α-cristobalite SiO2(101) surface with 4.9 single silanol groups per nm², C atom (in C10H24MoN3; bonded to N and 3 C; one of 2 alike) of the adsorbed product of the step O-H* + Mo(NtBu)2(NMe2)2 → O-Mo(NtBu)2(NMe2)* + HNMe2, coverage = 0.61/nm2 / r²SCAN ΔSCF on r²SCAN+rVV10 geometries (remark: its lab check passed, but had no case like this; the product may have lower forms) / carbon 1s ionisation energy referred to the adsorbate-free surface's vacuum level after calibration against a single measured line 291.23 eV